Within r2SCAN, zinc vanadium oxide (ZnV2O4) (Fd-3m, cubic) (remark: not the ground state; doubtful: the run may have ended in a false, metastable or unconverged electronic or spin state) is found to have a lowest optical phonon frequency at Γ (imaginary shown as negative) of -1205 1/cm.
intermetallic Ba2PtAu (Amm2, orthorhombic) (lattice parameters set to Ca2PtAu values) was studied in PBEsol, where its lowest optical phonon frequency at Γ (imaginary shown as negative) equals 58.26 1/cm.
intermetallic TiSn2 (Fddd, orthorhombic) was studied in LDA (VWN), where its N(E) within ~0.2 eV of EF equals 0.458 states/eV per atom.
Within SCAN+rVV10, C3 Pb2 Sn3 (R3m, rhombohedral) is found to have a N(E) within ~0.4 eV of EF of 0.263 states/eV per atom.